Simulation summary

orthorhombic Fe2CoPt (Cmmm, No. 65) was studied in MACE-MPA-0 (machine-learned potential), where its enthalpy of formation equals -0.08 eV atom⁻¹.
Within GGA-PBEsol, Mg2HgSeTe2 (P3m1) is found to have an enthalpy of formation of -0.67 eV atom⁻¹.
Within vdW-DF2, tetragonal Sc2TaVO8 (I-4, No. 82) (remark: doubtful: it includes the strain energy of another functional's geometry) is found to have an enthalpy of formation of -3.34 eV atom⁻¹.
monoclinic Ti7NbN8 (C2/m, No. 12) was studied in GGA-PBEsol, where its enthalpy of formation equals -1.87 eV atom⁻¹.